Computed values

At the PBEsol level, a 2D form of GeS2Se2Sn shows a formation energy of -0.3 eV per atom.
According to HSE06@PBE, PbSr3F8 (C2/m) has a theoretical smallest direct gap of 6.701 eV.
At the PET-OMat-S (machine-learned potential) level, trigonal C2SiZr (P3m1) shows an elastic constant C44 of 14.97 GPa and a Poisson's ratio (Hill average) of 0.360.
According to PBEsol, monoclinic AsNb4P3 (C2) has a lattice constant a of 4.737 Å, a lattice constant b of 11.36 Å, a lattice constant c of 4.738 Å, a density of 7.029 g/cm³, a mean distance to the nearest neighbour of 2.525 Å and a β of the conventional cell of 90.40 °.
According to HSE06@PBE, Sr2HfSnS6 (C2/m) (at 1.5 GPa) (remark: doubtful: the step to a band edge, which was taken from another method's bands, may not hold here) has a theoretical smallest direct gap of 0.920 eV.
According to HSEsol, a sheet of CdI2 has a theoretical smallest direct gap of 3.670 eV.
According to PBE, Ga8Te3Se2S3 (P4mm) has a density of 5.084 g/cm³, a mean distance to the nearest neighbour of 2.839 Å, a lattice constant a of 3.380 Å, a lattice constant c of 34.16 Å and a mean distance from the Ga site to its first shell of neighbours of 3.241 Å.
At the vdW-DF-C09 level, H12CuSnN2O6 (P-1) shows a largest spin moment on one atom of 0.562 μB.
At the PBE level, Ga3AlP2Sb2 (Amm2) shows a formation energy of -0.2 eV per atom.
At the PBE level, Hf2SSe2Te (P3m1) (remark: doubtful) shows a density of states within about 0.2 eV of the Fermi level of 0.163 states/eV per atom.
At the HSE06@PBE level, GeSi3 (R3m) (at 0.5 GPa) shows a theoretical band gap of 1.1 eV.
According to PET-OMat-S (machine-learned potential), monoclinic CdS2Zn (Cm) (shear strain of +5.4% between the [100] and [010] directions) has an energy relative to the unstrained cell of 4.364 meV/atom and a shear stress of 1.107 GPa.